{"compound": "entrance-channel complex of gas-phase protonolysis, MoOCl₄ + CH₃C(O)OH → MoO(CH₃C(O)O)Cl₃ + HCl", "system": "spin-zero state", "method": "ωB97X-D3(BJ)", "entropy with respect to the infinitely separated reactants (298 K, 1 bar) [J/(mol K)]": -158.9, "Hirshfeld charge of the first reactant fragment [e]": -0.11}
{"compound": "HfI₄ + CH₃CH(CH₃)OH → Hf(CH₃CH(CH₃)O)I3 + HI (protonolysis, gas phase)", "method": "PBE0-D3(BJ)//ωB97X-D3(BJ)", "remark": "the same calculation in ωB97M-V missed its lab check on activation energies", "singlet TS enthalpy relative to isolated reactants (T = 298 K) [kJ mol⁻¹]": -7.7}
{"compound": "β-Ga₂O₃", "system": "(Li(Ga) + Fe(Ga)) complex, charge +1, spin 3, on the Ga site with 4 O at a mean 1.84 Å and the Ga site with 6 O at a mean 2.00 Å, about C1 symmetry, nucleus: O with 2 Ga at 1.90 to 2.02 Å and 1 Li at 1.95 Å, 4.61 Å from the atom with the most spin", "method": "hybrid DFT (HSE06)", "p-projected spin magnetization within the atom's PAW sphere [electrons]": 0.674}
{"compound": "initially clean Mo(100) with 10.1 N atoms added per nm²", "system": "recoil ejection of Mo from the surface, kick along the outward normal to Mo, 9 Mo-Mo and 4 Mo-N bonds to the surface, 0.25 Å below the highest atom, 0.79 nm² cell at 0 K, one trajectory at 7.634 eV recoil", "method": "r2SCAN molecular dynamics", "E_kin,⊥ of the Mo atom at 14.73 fs [eV]": 6.42, "E_kin,⊥ of the Mo atom at 27.81 fs [eV]": 5.08, "E_kin,⊥ of the Mo atom at 47.46 fs [eV]": 3.08, "E_kin,⊥ of the Mo atom at 69.92 fs [eV]": 1.84, "E_kin,⊥ of the Mo atom at 97.99 fs [eV]": 1.17, "E_kin,⊥ of the Mo atom at 131.67 fs [eV]": 0.80}
{"compound": "C diffusion along the coincidence interface of Ir(111) with N-terminated wurtzite AlN(000-1)", "system": "domain-matched at 4:3 surface unit cells, 30° twist, AlN carrying strains of 1% and 1%", "method": "DFT-PBEsol", "remark": "the same calculation in r2SCAN missed its lab check; an idealized interface", "interstitial C migration energy along [1̄01] [eV]": 1.11, "interstitial C migration energy along [12̄1] [eV]": 1.11}
{"compound": "interstitial-type O defect near the boundary of a SiO₂ layer on Si₃N₄", "system": "1.4 Å inside a-Si₃N₄ from interface 2, Si coordination number 2 (q = +2) and 2 (q = -2)", "method": "hybrid DFT (HSE06)", "remark": "one site in one model; its depth differs with its charge; this method missed its lab check", "isotropic N-14 hyperfine coupling constant of the atom with the largest spin density, charge state -1 [MHz]": 35.6}
{"compound": "interstitial Nb in amorphous W₄N", "system": "relaxed from the largest voids, site-averaged", "method": "DFT (r2SCAN)", "remark": "not checked against measurements; a learned potential made the glass", "incorporation energy with respect to bulk Nb [eV]": 0.33}
{"compound": "amorphous Si4O5N2", "system": "reaction Si-O + HCl → Si-Cl + H-O of one molecule with one Si-O bond, at one 1.64 Å bond picked for a low transition state and for a low product, with the attacked Si bonded to 3 O and 1 N, and the leaving O to 2 Si at an angle of 94° to the bond", "method": "r2SCAN+rVV10", "remark": "this method missed its lab check on reaction energies; a learned potential made the glass", "E(product) − E(empty glass) − E(free molecule) [eV]": -0.56}
{"compound": "aqueous-phase Ge-O bond scission by H₃PO₄ in the SiGe oxide model cluster Ge(OH)₃-OSiH₃", "system": "without additional explicit water molecules, etchant 1 mol L⁻¹, associative route", "method": "r2SCAN-D4/SMD//B3LYP-D4", "remark": "this method missed its lab check; the change with temperature is unreliable", "log10 of the reaction rate per bond in 1/s from the Eyring equation at 80 °C with 1 M etchant": 6.1, "log10 of the reaction rate per bond in 1/s from the Eyring equation at 160 °C with 1 M etchant": 5.6}
{"compound": "Ti₅Si₃", "space_group": "No. 193", "system": "Cᵢ center, C at the most stable site, with 6 Ti neighbors, diamond reference", "method": "PBEsol on rescaled r2SCAN geometries", "remark": "not checked against measurements", "E_sol (no ZPE) [eV]": -2.00}
{"compound": "reaction Nb(CH₃)₃Cl₂* → Nb(CH₃)₂Cl₂* + CH₃* on Si-terminated NbSi₂(101̄2) precovered with 6.5 CH₃ per nm²", "system": "lateral cell area: 1.53 nm²", "method": "rev-vdW-DF2", "remark": "this method missed its lab check on clean surfaces' barriers; the barrier may be far too high, as the path may not begin at the reactant's lowest pose; the saddle has no imaginary mode on a rigid slab; the surface itself rearranges; the layer rearranges into a higher form than its reference, and a lower one may exist; may include a further rebuilding of the surface; it binds differently on the clean surface", "transition-state destabilisation relative to the clean surface, both energies referenced to the gas (positive = less stable) [eV]": 2.51}
{"compound": "ferroelectric o-phase (Pca21) ZrO₂ (001) layer between two grounded Ti-terminated TiN (111) contacts", "system": "8 cation planes thick, rock-salt TiN strained to fit the film, abrupt single-domain model, polarization counted from cubic fluorite, with 1/2 O removed and 1/2 F added for each outermost cation at its top interface, polarized toward the top interface", "method": "spin-polarized r2SCAN+rVV10 on geometries relaxed without spin", "remark": "not checked against measurements; includes any change in the interface's reconstruction", "energy change from the stoichiometric interface (relative to O2 and F2 at 0 K, uncorrected) [eV per O replaced]": 0.48}
{"compound": "amorphous In-Ga-O with In:Ga = 1:5", "system": "O atom (bonded to 3 Ga; 3.47 Å from the defect) at interstitial H (charge +1; as a hydroxyl; nearest metals Ga at 2.4 Å, Ga at 2.5 Å, Ga at 2.6 Å, Ga at 2.8 Å and Ga at 3.1 Å)", "method": "LAK on r2SCAN geometries", "remark": "such values missed their lab check; a learned potential made the glass; includes a lasting rearrangement of the glass", "¹⁷O quadrupolar coupling constant C_Q [MHz]": 5.09}
{"compound": "hydroxylated α-cristobalite SiO₂(101) (single silanols, 4.9 OH/nm²)", "system": "band of the C-H stretch of CH2 bonded to C and N (the lower in wavenumber of 2 such; one mode per cell) at the reacting site before the step O-Hf(NEtMe)(OH)2* + H2O → O-Hf(OH)3* + HNEtMe (earlier: Hf(NEtMe)4 binds at O-H and loses NEtMe as HNEtMe, then H2O replaces the grafted group's NEtMe with OH, releasing HNEtMe (twice)), A_cell = 1.6 nm²", "method": "r2SCAN+rVV10", "remark": "not checked against measurements", "out-of-plane IR intensity per cell [km/mol]": 80}
{"compound": "monolayer of WSe2", "system": "one impact of a neutral 25 eV H atom, incident along the normal, aimed at a point 0.1 Å from the highest W atom, on a line that passes 1.84 Å from Se at the top and 1.87 Å from Se at the top, slab at 0 K, at the moment of the greatest force on the projectile", "method": "PBEsol on r2SCAN geometries", "remark": "not checked against measurements; one trajectory, not a mean", "potential energy V (zero for the slab at rest with the projectile far away) [eV]": 24.63}
{"compound": "clean (0001) surface of ruthenium", "system": "one impact of a neutral 25 eV Kr atom, normal incidence, impact parameters 0.77 Å to top-layer Ru and 1.30 Å to Ru at depth 2.0 Å, slab at 0 K, depth measured from the topmost host atom, positive inward", "method": "r2SCAN molecular dynamics", "remark": "one trajectory, not a mean", "projectile kinetic energy at 1.3 fs [eV]": 25.04, "projectile kinetic energy at 9.8 fs [eV]": 25.03, "projectile kinetic energy at 18.4 fs [eV]": 24.92, "projectile kinetic energy at 27 fs [eV]": 24.04, "projectile kinetic energy at 36.1 fs [eV]": 16.71, "projectile kinetic energy at 40.6 fs [eV]": 9.14}